Calculated properties

SrMg<sub>2</sub>Sb<sub>2</sub> in P-3m1
functional: diffusion Monte Carlo on cohesion (with LDA's fixed nodes)
cohesive energy by diffusion Monte Carlo: 2.96 eV per atom

NaCrF4 in P21/c
functional: r2SCAN+U
largest atomic moment: 2.35 μB
magnetisation: 0.00 T
lead of parallel spins over the best other order: -3 meV per magnetic atom

AuBe5-type ZrNi<sub>5</sub>, (111) surface plane, different surface termination
functional: r2SCAN meta-GGA
surface energy: 2.40 J/m²

NaInSi<sub>2</sub>O<sub>6</sub> in C2/c
functional: r2SCAN+rVV10
density: 4.18 g/cm³
energy above competing phases: -28 meV/atom
cohesive energy: 5.74 eV/atom
measured: density = 4.13 g/cm³ (pyroxene, calculated from X-ray cell)

YMnFeO5 in Pbam
functional: r2SCAN+U
density: 5.25 g/cm³
energy above competing phases: -16 meV/atom

Ag<sub>2</sub>ZnGeTe<sub>4</sub> in I-4
functional: HSE06 hybrid DFT
calculated band gap: 0.86 eV

RuB in P-6m2
functional: r2SCAN meta-GGA
strongest Raman line above 50 cm⁻¹: 543 cm⁻¹
highest vibration at Γ, without the longitudinal shift: 543 cm⁻¹

α-Pt<sub>2</sub>Si, (101) surface plane
functional: r2SCAN meta-GGA
surface energy: 1.41 J/m²

ordered Mg<sub>0.5</sub>Zn<sub>0.5</sub>S in Pna2<sub>1</sub>
functional: r2SCAN meta-GGA
bulk modulus: 68 GPa

LaZnGa in P6<sub>3</sub>/mmc
functional: r2SCAN meta-GGA
energy of formation: -0.60 eV per atom

CaC<sub>2</sub>O<sub>2</sub>N<sub>2</sub> in R3c
functional: r2SCAN meta-GGA
energy of formation: -1.35 eV per atom

Ti<sub>2</sub>PdC in P6<sub>3</sub>/mmc
functional: r2SCAN meta-GGA
shear modulus: 62 GPa
Young's modulus: 167 GPa